First-principles data

Ga4AlP4As (space group I-4m2); GFN1-xTB (tight binding); B0 67 GPa
Na2NiBr5 (space group #107); DFT-PBEsol (remark: without LO-TO splitting); highest optical phonon frequency at Γ 287 cm-1
La2Cu2Sn (space group Cmmm); PET-OMat-S (machine-learned potential); ΔHf -0.46 eV atom⁻¹
MnPt8 (space group #139); HISS (remark: doubtful); mean atomic volume 15.1 A^3/atom